{"formula": "the reaction CH2* → CH* + H* on Ru(10-11)", "xc": "harmonic transition-state theory on r2SCAN+rVV10//rev-vdW-DF2", "remark": "the same calculation in rev-vdW-DF2 missed its lab check on barriers", "log10 of the forward rate coefficient in s⁻¹ at 200 °C": 12.6, "log10 of the forward rate coefficient in s⁻¹ at 300 °C": 12.7, "log10 of the forward rate coefficient in s⁻¹ at 400 °C": 12.8, "log10 of the backward rate constant in site⁻¹ s⁻¹ at 300 °C and unit coverages": 3.3}